DFT results

| Crystal | Case | Method | Remark | Mean formation energy per adsorbate at 9.3 per nm², against NH3(g) and H2(g) [eV] | Mean formation energy per adsorbate at 11.7 per nm², against NH3(g) and H2(g) [eV] |
|---|---|---|---|---|---|
| NH adsorbed on Pt(111) | 1.29 nm² cell | rev-vdW-DF2 | the surface itself rearranges | 1.04 | 1.26 |